Hf₂SSeTe₂ [Cm], -3% biaxial strain in the (100) plane by PBE+D3(BJ) => average DOS within approximately ±0.4 eV of the Fermi level 0.261 states/eV per atom, ΔE vs. the undeformed cell 16.16 meV/atom, mean biaxial stress (tension positive) -3.329 GPa
Nb₈CN₇ [C2/m], +1% uniaxial strain along [100], other dimensions held by optB88-vdW => average DOS within approximately ±0.4 eV of the Fermi level 0.287 states/eV per atom
elemental tin (Sn) [P4/nmm] by DFT (PBEsol) (remark: doubtful: this method may have relaxed the cell to another structure than the given one) => average DOS within approximately ±0.4 eV of the Fermi level 0.528 states/eV per atom
boron carbide (B₁₃C₂), +1.5% biaxial strain in the (10-10) plane, other dimensions held by DFT (PBE) => average DOS within approximately ±0.4 eV of the Fermi level 0.212 states/eV per atom, ΔE vs. the undeformed cell 5.184 meV/atom, mean biaxial stress (tension positive) 7.972 GPa
Pd3Al7 [Im-3m] by DFT (PBE) (remark: doubtful) => average DOS within approximately ±0.4 eV of the Fermi level 0.247 states/eV per atom
nickel sulphide (NiS) [Fm3̄m], +4.5% uniaxial strain along [111] by DFT (LDA) => average DOS within approximately ±0.4 eV of the Fermi level 0.783 states/eV per atom, largest on-site spin moment 0.000 Bohr magnetons; vs observed: unstrained NiS (P63/mmc): ordered moment 1.5 μB (for Ni, just below the first-order magnetic transition)
IrCu₃Al₈ [C222], +3% biaxial strain in the (010) plane by MS2 => average DOS within approximately ±0.4 eV of the Fermi level 0.386 states/eV per atom
Zr4Ti3N7 [C2/m], -1% biaxial strain in the (001) plane by DFT (PBEsol) => average DOS within approximately ±0.4 eV of the Fermi level 0.360 states/eV per atom, ΔE vs. the undeformed cell 3.709 meV/atom, mean biaxial stress (tension positive) -5.376 GPa
TiTaAl₂ [C2/m], +1.5% uniaxial strain along [010] by DFT (LDA) => average DOS within approximately ±0.4 eV of the Fermi level 0.620 states/eV per atom
WSiC₂ [P3m1] by DFT (PBE) => average DOS within approximately ±0.4 eV of the Fermi level 0.328 states/eV per atom
WMoN2 [C2/m], +1% uniaxial strain along [010] by revPBE (remark: doubtful: the average over energy may be far from the value at the Fermi level itself, and can even change the other way) => average DOS within approximately ±0.4 eV of the Fermi level 0.461 states/eV per atom
CuAlCr₄S₈ [F4̄3m], +2% biaxial strain in the (111) plane, other dimensions held by DFT (PBEsol) (remark: doubtful) => average DOS within approximately ±0.4 eV of the Fermi level 0.106 states/eV per atom, spin polarization near the Fermi level 34.13 %
VNb2TaO8 [Cmm2], -0.5% biaxial strain in the (001) plane by DFT (r2SCAN) => average DOS within approximately ±0.4 eV of the Fermi level 0.305 states/eV per atom, spin polarization near the Fermi level 71.68 %, largest on-site spin moment 2.302 Bohr magnetons, ΔE vs. the undeformed cell 0.700 meV/atom, mean biaxial stress (tension positive) -1.733 GPa
LaPrZn6Si4 [P6/mmm], +1.2% biaxial strain in the (0001) plane by DFT (PBEsol) (remark: doubtful) => average DOS within approximately ±0.4 eV of the Fermi level 0.921 states/eV per atom, ΔE vs. the undeformed cell 1.993 meV/atom
Pb3Si3CGe5 [P3m1] by DFT (PBEsol) => average DOS within approximately ±0.4 eV of the Fermi level 0.190 states/eV per atom
W₃MoSe₂Te₆ [Pm], +0.5% biaxial strain in the (001) plane by optB88-vdW => average DOS within approximately ±0.4 eV of the Fermi level 0.293 states/eV per atom
Ti₅Ga₄ [P6₃/mcm] by LAK => average DOS within approximately ±0.4 eV of the Fermi level 0.946 states/eV per atom
GeSi₅C₅Sn [P3m1] by DFT (PBE) => average DOS within approximately ±0.4 eV of the Fermi level 0.151 states/eV per atom
Ge₂Si₅C₅ [P3m1], at 1 GPa by SCAN => average DOS within approximately ±0.4 eV of the Fermi level 0.202 states/eV per atom
C14 HfAl₂ [P6₃/mmc], +1% biaxial strain in the (0001) plane by AM05 (remark: doubtful: the average over energy may be far from the value at the Fermi level itself, and can even change the other way) => average DOS within approximately ±0.4 eV of the Fermi level 0.379 states/eV per atom
CeYCo₆B₄ [P6/mmm] by DFT (r2SCAN) => average DOS within approximately ±0.4 eV of the Fermi level 0.506 states/eV per atom
nickel monoselenide (NiSe) [R3̄m] by DFT (PBEsol) => average DOS within approximately ±0.4 eV of the Fermi level 0.797 states/eV per atom, largest on-site spin moment 0.000 Bohr magnetons
Cr2MnSb3 [P-3m1] by DFT (PBEsol) => average DOS within approximately ±0.4 eV of the Fermi level 0.635 states/eV per atom, spin polarization near the Fermi level 6.71 %, largest on-site spin moment 2.772 Bohr magnetons
Pt₂HgTe₃ [P3̄m1], -3% biaxial strain in the (0001) plane, other dimensions held by DFT (PBEsol) => average DOS within approximately ±0.4 eV of the Fermi level 0.246 states/eV per atom, ΔE vs. the undeformed cell 22.55 meV/atom, mean biaxial stress (tension positive) -5.339 GPa
Mo₇CrN₈ [Cm], -1.5% biaxial strain in the (001) plane by DFT (PBE) => average DOS within approximately ±0.4 eV of the Fermi level 0.454 states/eV per atom, ΔE vs. the undeformed cell 7.611 meV/atom, mean biaxial stress (tension positive) -8.585 GPa
Sr4V3O10 [I4/mmm] by DFT (LDA) => average DOS within approximately ±0.4 eV of the Fermi level 0.333 states/eV per atom, spin polarization near the Fermi level 15.53 %, largest on-site spin moment 0.271 Bohr magnetons
TiPt₃SSe₇ [Pm], at 1 GPa by DFT (PBE) => average DOS within approximately ±0.4 eV of the Fermi level 0.235 states/eV per atom
TiMo₂ReTe₈ [P6̄m2], at 1 GPa by optB88-vdW => average DOS within approximately ±0.4 eV of the Fermi level 0.428 states/eV per atom
MoReS₂Se₂ [Pm], -2.4% biaxial strain in the (001) plane by PBE+D3(BJ) => average DOS within approximately ±0.4 eV of the Fermi level 0.176 states/eV per atom, ΔE vs. the undeformed cell 16.12 meV/atom, mean biaxial stress (tension positive) -5.938 GPa
HfMo₅CN₅ [P3m1] by DFT (PBE) => average DOS within approximately ±0.4 eV of the Fermi level 0.416 states/eV per atom
TiRu3O8 [Immm], +0.8% biaxial strain in the (001) plane by LAK => average DOS within approximately ±0.4 eV of the Fermi level 0.625 states/eV per atom
ZrTaAlC [P3m1] by DFT (PBEsol) => average DOS within approximately ±0.4 eV of the Fermi level 0.362 states/eV per atom